Q: What does r²SCAN give for a (111)-oriented BaCu2Sb2 surface (P4/nmm)?
A: The surface energy per unit area is 0.6 J m-2.

Q: What does r²SCAN give for the (112) surface of Bi2InTaO7 (Imma) (remark: perhaps lowered by a distortion)?
A: The surface energy per unit area is 0.8 J m-2.